Computed values

Er4Au [P-421c]
functional: a learned potential, on a structure that the potential relaxed and DFT didn't
V_MLIP (MLIP-relaxed geometry, not DFT-relaxed): 27.60 Å³ per atom
E_f (MLIP energy and geometry, not DFT-relaxed): -0.248 eV/atom
energy relative to competing phases from a machine-learning potential, on a geometry optimized with the potential but not with DFT: 126 meV/atom

LiCoMnO4 [Imma]
functional: DFT (PBE)
atomic volume: 9.5 Å³ per atom